| formula | symmetry | system | functional | nearest B–W separation [angstrom] | distance between the B atom and the closest W site of the perfect lattice [angstrom] |
|---|---|---|---|---|---|
| cubic W | Pm-3n, no. 223 | B interstitial defect (B_i), ground-state configuration, B adjacent to 7 W | r2SCAN | 1.98 | 1.56 |